We ran mBEEF on a Lu substitutional on Zr in cubic F$_{6}$MgZr (1 in 4) (remark: doubtful: it includes the strain energy of another functional's geometry) and found that its substitution energy is 4.48 eV.

We ran MS-PBEl on I substituting for Te (next to 1 Ca and 5 La) in CaLa4Te5 (space group I4/m) (1 in 15) (remark: doubtful: it includes the strain energy of another functional's geometry) and found that its substitution energy is 1.30 eV.

We ran HSE06 on a Hf substitutional on Zr in tetragonal Al$_{6}$MoZr (space group P4/mmm) (1 in 4) and found that its substitution energy is 0.39 eV.

We ran MACE-MPA-0 (machine-learned potential) on a N substitutional on O in monoclinic F$_{3}$Nb$_{2}$O$_{2}$ (space group C2/c) (1 in 8) and found that its substitution energy is 2.48 eV.

When Ga substituting for Al in Nb6PtAl (space group Pm-3) (1 in 4) is calculated with HSE06, the substitution energy is 0.01 eV.

We ran MACE-MPA-0 (machine-learned potential) on a Sb substitutional on Te (site 1 of 2) in trigonal SSe$_{3}$Te$_{2}$Zr$_{3}$ (space group P3m1) (1 in 8) (remark: doubtful: it includes the strain energy of another functional's geometry) and found that its substitution energy is 1.21 eV.

We ran PBEsol on an Ag substitutional on Mg (next to 3 In, 3 Ir, 4 Mg and 1 Ni) in hexagonal In$_{2}$IrMg$_{4}$Ni (space group P$\bar{6}$m2) (1 in 16) and found that its substitution energy is 0.22 eV.

We ran HSE06 on a Cs substitutional on K in monoclinic H$_{3}$KO$_{2}$ (space group P2$_{1}$/c) (1 in 8) and found that its substitution energy is 0.28 eV.

We ran LDA on B substituting for C (site 5 of 6) in TiMo3Si2C6 (space group P3m1) (1 in 24) (remark: doubtful: it includes the strain energy of another functional's geometry) and found that its substitution energy is 0.59 eV.

When a W substitutional on Sn in chalcopyrite P$_{2}$SnZn (1 in 8) is calculated with PBEsol, the substitution energy is 2.00 eV.

When a Rh substitutional on Pt in tetragonal PtS (space group P4$_{2}$/mmc) (1 in 16) is calculated with SevenNet-l3i5 (machine-learned potential), the substitution energy is -0.12 eV.

When a Fe substitutional on Mn in tetragonal Cu$_{4}$MnTe$_{4}$ (space group I$\bar{4}$2m) (1 in 4) is calculated with PBEsol, the substitution energy is 0.32 eV.

When a Zr substitutional on La in orthorhombic LaNiO$_{4}$Sr (space group Cmcm) (1 in 4) is calculated with BLYP (remark: doubtful: it includes the strain energy of another functional's geometry), the substitution energy is -0.02 eV.

We ran r²SCAN-L on Y substituting for Hf in HfZrZn4 (space group F-43m) (1 in 4) (remark: doubtful: it includes the strain energy of another functional's geometry) and found that its substitution energy is -0.09 eV.

When Se substituting for I in KICl2 (space group R-3m) (1 in 7) is calculated with r²SCAN+D3(BJ)-ATM, the substitution energy is 1.69 eV.

We ran r2SCAN on Ru substituting for Fe in MnFeSi2 (space group P4/mmm) (1 in 8) and found that its substitution energy is -0.49 eV.

We ran PET-OMat-S (machine-learned potential) on an Y substitutional on Pd in MoSi2-type PdTi$_{2}$ (1 in 9) and found that its substitution energy is 2.83 eV.

We ran r²SCAN+rVV10 on Ba substituting for Rb (site 3 of 3) in Rb3KZn2Ge2 (space group Pm) (1 in 12) and found that its substitution energy is -0.30 eV.

We ran r2SCAN on a Sr substitutional on Ba in tetragonal perovskite BaO$_{3}$Ti (1 in 8) and found that its substitution energy is -0.16 eV.

When a Ti substitutional on Ga in tetragonal Ga$_{2}$Te$_{3}$ (space group I4$_{1}$md) (1 in 12) is calculated with AM05 (remark: doubtful: it includes the strain energy of another functional's geometry), the substitution energy is 0.14 eV.

When a Cl substitutional on O in pyrite-type O$_{2}$Pb (1 in 16) is calculated with r2SCAN, the substitution energy is 1.06 eV.

When a Ni substitutional on Co (next to 8 Si) in tetragonal Co$_{3}$MoSi$_{5}$ (space group I$\bar{4}$m2) (1 in 12) is calculated with HSE06, the substitution energy is -0.54 eV.

When an Ag substitutional on Ta in double perovskite AlO$_{6}$Sr$_{2}$Ta (space group Fm$\bar{3}$m) (1 in 4) is calculated with r2SCAN, the substitution energy is 13.67 eV.

When a Se substitutional on S (site 3 of 4) in triclinic Cd$_{5}$HgS$_{4}$Te$_{2}$ (space group P1) (1 in 16) is calculated with r2SCAN, the substitution energy is 0.06 eV.